Calculated properties

According to PET-MAD-S 1.6 (machine-learned potential), InSn3 [I4/mmm] (remark: doubtful: it relaxed to a cell whose proportions differ from the given one's by over 8%) has a lowest optical phonon at the zone centre (negative if imaginary) of 43.20 cm⁻¹.
According to PET-OMat-S+D3(BJ) (machine-learned potential), monoclinic InGa<sub>2</sub>Te<sub>3</sub> [Cm, No. 8] has a lowest optical phonon at the zone centre (negative if imaginary) of 31.04 cm⁻¹.
According to PET-MAD-S 1.6 (machine-learned potential), cubic Sc<sub>6</sub>Si<sub>2</sub>C [Fm-3m, No. 225] has a lowest optical phonon at the zone centre (negative if imaginary) of 80.59 cm⁻¹.
At the MACE-MPA-0 (machine-learned potential) level, TiRuO4 [P21/c] shows a lowest optical phonon at the zone centre (negative if imaginary) of -80.86 cm⁻¹.
According to PBEsol, cubic Zr<sub>4</sub>CuSe<sub>4</sub>S<sub>4</sub> [F-43m, No. 216] has a lowest optical phonon at the zone centre (negative if imaginary) of 72.78 cm⁻¹.
According to r2SCAN, monoclinic CoMnS<sub>3</sub> [P2<sub>1</sub>/m, No. 11] (remark: doubtful) has a lowest optical phonon at the zone centre (negative if imaginary) of 74.32 cm⁻¹.
At the CHGNet 0.3.0 (machine-learned potential) level, monoclinic Ta<sub>2</sub>VO<sub>6</sub> [C2/m, No. 12] shows a lowest optical phonon at the zone centre (negative if imaginary) of 82.75 cm⁻¹.
According to PET-OMat-S (machine-learned potential), Sc2Rh3Ga [P-3m1] has a lowest optical phonon at the zone centre (negative if imaginary) of 75.75 cm⁻¹.
At the r2SCAN level, Fe3Co5 [P3m1] (remark: doubtful) shows a lowest optical phonon at the zone centre (negative if imaginary) of -123.1 cm⁻¹.
At the PET-MAD-S 1.6 (machine-learned potential) level, orthorhombic Hf<sub>2</sub>TiN [Immm, No. 71] shows a lowest optical phonon at the zone centre (negative if imaginary) of 120.5 cm⁻¹.
At the PET-OMat-S (machine-learned potential) level, ZrRuAl [P-62m] shows a lowest optical phonon at the zone centre (negative if imaginary) of 113.9 cm⁻¹.
At the PBEsol level, orthorhombic TiIr<sub>2</sub> [Cmmm, No. 65] shows a lowest optical phonon at the zone centre (negative if imaginary) of 92.71 cm⁻¹.